Formula	System	Functional	Remark	Height of the crossing point above the initial-state minimum in the configuration coordinate diagram, electron capture at q = +1 [eV]
monoclinic HfO2	complex of Mg replacing Hf and an O-site vacancy (MgHf–VO), O site with Hf coordination number 3 and average bond distance 2.08 Å, supercell moment 1 μB for charge +1, 0 μB for charge 0	HSE06	one charge is never the lowest (negative U); such barriers missed their lab check, and real ones can be far lower	2.05